Calculated properties

formula, space group, case, functional, result
Al-W compound Al₅W, P6₃22, "randomly distributed W vacancies, 6.2 per 100 lattice sites, or 38% of the W sites", DFT (PBEsol), minimum interatomic distance r_min for W-W pairs 4.80 Å; smallest separation between any tungsten atom and its nearest aluminum neighbour 2.69 Å; minimum interatomic distance r_min for Al-Al pairs 2.68 Å
tantalum carbide TaC, Fm-3m, "W randomly substituted for Ta, 2.9 per 100 lattice sites, or 6% of the Ta sites", DFT (PBEsol), minimum interatomic distance r_min for W-W pairs 3.00 Å; smallest separation between any tungsten atom and its nearest tantalum neighbour 3.06 Å; smallest separation between any tungsten atom and its nearest carbon neighbour 2.14 Å; minimum interatomic distance r_min for Ta-Ta pairs 3.10 Å; smallest separation between any tantalum atom and its nearest carbon neighbour 2.19 Å; minimum interatomic distance r_min for C-C pairs 3.07 Å